Simulation summary

r²SCAN predicts that the Σ3 (111)[1-10] symmetric tilt CSL boundary in CsCl-type IrAl with Ir substituted by Ni (substituting on the most open Ir site, one solute atom per 0.62 nm²) (remark: not checked against measurements) has an energy of the segregated solute minus that of the solute on a substitutional site in bulk IrAl of -0.26 eV.